Computed values

BLYP gives the (001) surface of lacunar spinel V4GeSe8 (F-43m) (10.0 Å film) a work function of 4.5 eV.
rVV10 gives a Cl atom occupying a Br lattice site (ClBr) (next to 2 Mg and 1 Ni) in Mg2NiBr6 (C2/m) (1 in 18) a net spin magnetization integrated over the cell of 6 Bohr magnetons and a largest atomic spin magnetic moment of 1.435 Bohr magnetons.
r2SCAN gives the (0001) surface of Mg4Cu2Zn (R-3m) (21.1 Å film) a γ_surf of 0.9 J/m^2.
optPBE-vdW gives the neutral H interstitial (H(i)) in Ta8W (I4/mmm) (27-atom cell, W-rich) (remark: doubtful: it includes the strain energy of another functional's geometry) an E_f of -0.2 eV.
r2SCAN predicts that the (110) surface of MgPtIn (I4mm) (14.7 Å film) has an electronic density of states near the Fermi level (within about 0.2 eV) of 0.336 states/eV per atom.
HSE06 gives a neutral V vacancy in NiV2O6 (C2/c) (36-atom cell) a calculated largest Eg near the Fermi energy of 2.004 eV, a calculated energy gap between occupied and unoccupied states of 2.004 eV, a net spin magnetization integrated over the cell of 9 Bohr magnetons and a largest atomic spin magnetic moment of 1.915 Bohr magnetons.
HSE06 predicts that the (11-20) surface of PbSnO3 (R-3c) (11.6 Å film) has a nearest-neighbor distance averaged over all atoms of 2.109 Å, a slab thickness between the outermost nuclei of 10.78 Å and a minimum interatomic distance of 1.948 Å.
HSE06 predicts that a Sb atom occupying a Sn lattice site (SbSn) in SrSnS3 (R-3) (1 in 6) has a calculated largest Eg near the Fermi energy of 1.023 eV, a calculated energy gap between occupied and unoccupied states of 0.495 eV, a net spin magnetization integrated over the cell of 1 Bohr magnetons and a largest atomic spin magnetic moment of 0.162 Bohr magnetons.
r2SCAN gives Eu2Ti2O5 (P4/mmm) an average volume per atom of 13 Å3/atom.
vdW-DF3-opt2 gives a Pb atom occupying a Ga lattice site (PbGa) in Ta10Ga6C (P-31m) (1 in 12) an electronic density of states near the Fermi level (within about 0.4 eV) of 0.443 states/eV per atom.
r2SCAN+D3(BJ) predicts that a neutral H interstitial in YInSe3 (P3m1) (35-atom cell, from the pure elements) (remark: doubtful) has an E_f of 1.1 eV.
PBEsol predicts that the (110) surface of Nb3Cu2 (I4/mmm) (6.9 Å film) has a γ_surf of 2.2 J/m^2.
PBEsol predicts that BiSb3S6 (P21/m) has a K0 of 36 GPa.
r2SCAN+D3(BJ) gives a sheet of InSbSTe2 (Pm) (2 layers) an energy of cleavage of 0.3 J/m^2.
r2SCAN+SOC predicts that the (110) surface of Pd8Au2Te (C2/m) (11.6 Å film) has a calculated electronic band gap of 0.0 eV.
HSE06 predicts that a Sb atom occupying a Se lattice site (SbSe) (next to 2 Hg and 2 Zn) in HgZn2SSe2 (Cm) (1 in 12) has a calculated energy gap between occupied and unoccupied states of 0.000 eV.